First-principles data

formula  space group  case  method  remark  result
MnGe₂Se₄(011) surface  Pnma  -  DFT-r2SCAN  -  surface energy γ 0.30 J/m²
ditellurium pentoxide  P2₁  -  Boltzmann equation in the hybrid HSE06  -  relative coherence contribution to the lattice thermal conductivity at 300 K (BTE, HSE06) 3.38 %; lattice thermal conductivity anisotropy ratio κ_max/κ_min at 300 K (BTE, HSE06) 3.19; lowest directional lattice thermal conductivity at 300 K from the Boltzmann transport equation with HSE06 2.71 W m-1 K-1; mode-averaged relative phonon linewidth ⟨Γ/ω⟩ (HSE06 + BTE, 300 K) 1.50 %; directionally averaged HSE06 κL at 300 K 6.08 W m-1 K-1
Cs2HgI4  P21/m  -  r2SCAN+rVV10  -  bulk elastic modulus 11 GPa
Sr₂Au₂Sn  P4/mbm  -  r2SCAN+rVV10, from the Fermi surface  -  average Drude plasma frequency 4.43 eV
Zr₄Co₄Ge₇  I4/mmm  -  DFT-r2SCAN  -  bulk elastic modulus 152 GPa
Al₂GeSe(110) surface  I4̄2d  -  DFT-r2SCAN  -  ionization energy 5.19 eV
Ge₅Te₆  R3̄m  temperature: 300, grain: 20  Boltzmann equation in PET-MAD, on a structure that the potential relaxed and DFT didn't  without scattering by electrons; metallic, and in good metals electrons carry most of the heat; the lattice part leaves out scattering by electrons, so may be too high  direction-averaged lattice thermal conductivity at 300 K from the phonon BTE with a machine-learning interatomic potential 2.08 W m-1 K-1; κph at 300 K along the most thermally conductive direction, from the BTE using a machine learning potential (MLP) 2.86 W m-1 K-1; mean phonon thermal conductivity κph at 300 K for isotopically pure material (Boltzmann transport, machine-learned force field) 2.12 W m-1 K-1; mean phonon thermal conductivity κph at 300 K and 20 nm grain size from the Boltzmann transport equation with a machine-learned interatomic potential 1.29 W m-1 K-1
TaRuAs  Pnma  -  DFT-r2SCAN  -  mean atomic volume 15.2 Å³ per atom
brookite (titanium dioxide)  -  -  DFT-r2SCAN  -  magnetization M 0.00 μB per atom
Hg3Se2S  Cc  (101) surface  DFT-r2SCAN  -  surface energy γ 0.21 J/m²
Mg₂Ga₂Te₂S₃  P3̄m1  -  GLLB-SC  -  calculated offset of the lowest direct bandgap above the fundamental bandgap with the GLLB-SC functional 0.79 eV
Ca₃Mg₂Ni₁₃  R3̄m  -  r2SCAN+rVV10  -  second-highest principal plasma energy divided by the highest 1; solar absorptance of a flat surface 36 %; T_vis (daylight, 10 nm thick film) 26 %; negative of the ratio of the real to the imaginary part of the permittivity at 633 nm 0.44; R at 633 nm 62 %; polarization-dependent reflectance difference (633 nm) 4 points
painite (CaAl₉ZrO₁₅(BO₃))  -  -  Boltzmann equation in r2SCAN  -  wave-like tunneling fraction of the lattice thermal conductivity at 300 K from the Boltzmann transport equation with r2SCAN 16.35 %; κL,max/κL,min at 300 K (r2SCAN, BTE) 1.56; minimum over directions of the lattice thermal conductivity κl at 300 K from r2SCAN Boltzmann transport 5.43 W m-1 K-1; mean relative phonon linewidth at 300 K (r2SCAN) 1.4 %; avg. lattice thermal conductivity (LTC) at 300 K with the r2SCAN meta-GGA 6.44 W m-1 K-1
LaPtSn  P-62m  -  r2SCAN+rVV10  -  magnetization M 0.00 μB per atom
NiAuIn₄  P4/mmm  -  DFT-r2SCAN  -  modulus of rigidity (G) 33 GPa; Young's modulus 88 GPa
Sc3Mo4  I4/mmm  -  DFT-r2SCAN  -  mean atomic volume 18.8 Å³ per atom
TaW₅(130) surface  Cmmm  -  DFT-r2SCAN  -  surface energy γ 3.74 J/m²
Na₆Ge₂S₇(010) surface  C2/c  -  DFT-r2SCAN  -  surface energy γ 0.33 J/m²
PdPtSi2  P21/m  -  Eliashberg theory (on r2SCAN's linear response, with PBEsol's spin-orbit correction)  -  electronic heat capacity coefficient calculated with r2SCAN, after any correction for spin-orbit interaction 3.18 mJ/(mol K²); Tc (anisotropic Eliashberg, r2SCAN, any SOC correction included) 0.2 K; λep 0.37; superconducting Tc within the isotropic approximation to Eliashberg theory 0.1 K; intrinsic London penetration depth 47 nm; r2SCAN superconducting coherence length in the clean limit, including any spin-orbit correction 5101 nm
M-yttrium tantalate  C2/c  -  DFT-HSE06  -  BTE-calculated a-axis lattice thermal conductivity κL at T = 300 K at the HSE06 level 6.45 W m-1 K-1; lattice contribution to the thermal conductivity along b at 300 K (Boltzmann transport, HSE06 hybrid functional) 4.19 W m-1 K-1; HSE06 κph(300 K) along the crystallographic c axis from the Peierls–Boltzmann equation 6.28 W m-1 K-1; phonon mean free path at 50% cumulative lattice thermal conductivity at 300 K (BTE, HSE06) 20.2 nm; mean phonon thermal conductivity κph at 300 K for isotopically pure material (Boltzmann transport, HSE06) 5.56 W m-1 K-1; 4ph share of the total scattering rate of heat-carrying phonons at 300 K (HSE06 phonon BTE) 5.0 %
Sc6Ni2N  P21/c  (10-3) surface, no spin  DFT-r2SCAN  -  surface energy γ 1.52 J/m²
Ba₈Nb₇O₂₄  P3m1  -  DFT-r2SCAN  -  ρ_calc 6.27 g cm⁻³; E_hull (compound itself excluded from the hull) 32 meV atom⁻¹; cohesive energy per atom 6.46 eV per atom; Fermi-level density of states 0.13 per eV per atom
CaTa₂B₆  Immm  -  DFT-r2SCAN  -  bulk elastic modulus 208 GPa
Ba4Sn2Bi5  P2/m  (100) surface  r2SCAN+rVV10  -  surface energy γ 0.52 J/m²